DFT results

Calculations on Fe2ThGe2 in I4/mmm with DFT (r2SCAN) yield a density of 9.21 g/cm³, an energy above competing phases of -7 meV/atom, a cohesive energy of 5.03 eV/atom and a states at Fermi level of 0.35 per eV per atom. With DFT (r2SCAN), we obtain for Pd8Fe3 in C2/m a density of 10.73 g/cm³, an energy above competing phases of 7 meV/atom, a cohesive energy of 4.41 eV/atom and a states at Fermi level of 0.49 per eV per atom. Calculations on Cu15Ge4 in I-43d with DFT (r2SCAN) yield a density of 8.84 g/cm³, an energy above competing phases of 15 meV/atom, a cohesive energy of 3.88 eV/atom and a states at Fermi level of 0.19 per eV per atom. Calculations on ZnMn2F6 in P42/mnm with r2SCAN+U yield a density of 4.23 g/cm³ and an energy above competing phases of 3 meV/atom. With r2SCAN+rVV10, we obtain for Nb6RbSe8 in P-3 a density of 6.79 g/cm³, an energy above competing phases of -55 meV/atom, a cohesive energy of 5.31 eV/atom and a states at Fermi level of 0.15 per eV per atom. With DFT (r2SCAN), we obtain for Al4Ir2Mn in R-3m a density of 8.71 g/cm³, an energy above competing phases of -63 meV/atom, a cohesive energy of 5.40 eV/atom and a states at Fermi level of 0.26 per eV per atom. With DFT (r2SCAN), we obtain for NdTh2N3 in Fddd a density of 10.44 g/cm³, an energy above competing phases of -4 meV/atom and a states at Fermi level of 0.31 per eV per atom. With DFT (r2SCAN), we obtain for Zr3N2 in R-3c a density of 6.93 g/cm³, an energy above competing phases of 31 meV/atom, a cohesive energy of 6.91 eV/atom and a states at Fermi level of 0.38 per eV per atom. Calculations on TaMoC in C2/m with DFT (r2SCAN) yield a density of 12.17 g/cm³, an energy above competing phases of 50 meV/atom, a cohesive energy of 7.45 eV/atom and a states at Fermi level of 0.37 per eV per atom. Calculations on InZnAgTe3 in Cm with DFT (r2SCAN) yield a density of 5.77 g/cm³, an energy above competing phases of 15 meV/atom and a cohesive energy of 2.68 eV/atom. With DFT (r2SCAN), we obtain for TiSc3N4 in Cmmm a density of 4.60 g/cm³, an energy above competing phases of 3 meV/atom, a cohesive energy of 6.60 eV/atom and a states at Fermi level of 0.17 per eV per atom. Calculations on SrCu2O4 in I41/a with DFT (r2SCAN) yield a density of 5.52 g/cm³, an energy above competing phases of -90 meV/atom and a cohesive energy of 4.46 eV/atom. With r2SCAN+U, we obtain for MoK2F5 in P212121 a density of 3.35 g/cm³ and an energy above competing phases of -3 meV/atom. Calculations on La3Si4 in Immm with DFT (r2SCAN) yield a density of 5.23 g/cm³, an energy above competing phases of -6 meV/atom, a cohesive energy of 5.13 eV/atom and a states at Fermi level of 0.53 per eV per atom. With r2SCAN+rVV10, we obtain for monoclinic zirconium molybdate in C2/c a density of 4.82 g/cm³, an energy above competing phases of -6 meV/atom and a cohesive energy of 6.27 eV/atom. Experiment gives it a density of 4.771 g/cm³ (monoclinic, powder, X-ray density, X-ray diffraction). With DFT (r2SCAN), we obtain for Au2HgSiSe2S2 in C2 a density of 6.80 g/cm³, an energy above competing phases of 107 meV/atom and a cohesive energy of 3.13 eV/atom. With r2SCAN+rVV10, we obtain for Sc4AsS3 in I4/mmm a density of 3.99 g/cm³, an energy above competing phases of 8 meV/atom, a cohesive energy of 5.66 eV/atom and a states at Fermi level of 0.44 per eV per atom. Calculations on Sc3S2 in R-3m with r2SCAN+rVV10 yield a density of 3.41 g/cm³, an energy above competing phases of 10 meV/atom, a cohesive energy of 5.48 eV/atom and a states at Fermi level of 0.55 per eV per atom. Calculations on Rh2Ru in I4/mmm with DFT (r2SCAN) yield a density of 12.45 g/cm³, an energy above competing phases of 9 meV/atom, a cohesive energy of 5.72 eV/atom and a states at Fermi level of 0.93 per eV per atom. With r2SCAN+rVV10, we obtain for Sc3SiSe2 in C2/c a density of 4.38 g/cm³, an energy above competing phases of -2 meV/atom, a cohesive energy of 5.38 eV/atom and a states at Fermi level of 0.31 per eV per atom. With DFT (r2SCAN), we obtain for LuMn6Al6 in Imm2 a density of 5.56 g/cm³, an energy above competing phases of 38 meV/atom, a cohesive energy of 3.79 eV/atom and a states at Fermi level of 0.47 per eV per atom. With DFT (r2SCAN), we obtain for titanium niobium oxide in P1 a density of 4.30 g/cm³, an energy above competing phases of 5 meV/atom and a cohesive energy of 6.76 eV/atom. Experiment gives TiNb2O7 (monoclinic, C2/m) a density of 4.34 g/cm³. Calculations on TbNiAl in P-62m with DFT (r2SCAN) yield a density of 7.53 g/cm³, an energy above competing phases of 6 meV/atom and a states at Fermi level of 0.76 per eV per atom. Calculations on Cu2FeSc8 in C2/m with revTPSS yield a density of 4.21 g/cm³ and a states at Fermi level of 0.53 per eV per atom. With DFT (r2SCAN), we obtain for In3Mg13 in P-6m2 a density of 3.07 g/cm³, an energy above competing phases of 3 meV/atom, a cohesive energy of 1.92 eV/atom and a states at Fermi level of 0.39 per eV per atom. Calculations on ZrTe in P-6m2 with DFT (r2SCAN) yield a density of 7.49 g/cm³, an energy above competing phases of -25 meV/atom, a cohesive energy of 5.02 eV/atom and a states at Fermi level of 0.12 per eV per atom. Calculations on ZnMg2O3 in Cmc21 with DFT (r2SCAN) yield a density of 3.80 g/cm³, an energy above competing phases of 73 meV/atom and a cohesive energy of 4.69 eV/atom. Calculations on Ga4HgSb4Te in R3m with r2SCAN+rVV10 yield a density of 6.13 g/cm³, an energy above competing phases of 14 meV/atom and a cohesive energy of 2.83 eV/atom. Calculations on YCu6O8 in Fm-3m with DFT (r2SCAN) yield a density of 5.06 g/cm³, an energy above competing phases of 57 meV/atom, a cohesive energy of 4.59 eV/atom and a states at Fermi level of 0.09 per eV per atom. With DFT (r2SCAN), we obtain for Y3GeN2 in C2/m a density of 5.73 g/cm³, an energy above competing phases of 128 meV/atom, a cohesive energy of 5.81 eV/atom and a states at Fermi level of 0.25 per eV per atom. Calculations on GaCo4Fe3 in Im-3m with DFT (r2SCAN) yield a density of 8.56 g/cm³, an energy above competing phases of 20 meV/atom, a cohesive energy of 4.69 eV/atom and a states at Fermi level of 0.18 per eV per atom. With r2SCAN+U, we obtain for Ni2Ge3O8 in C2/m a density of 5.79 g/cm³ and an energy above competing phases of 78 meV/atom.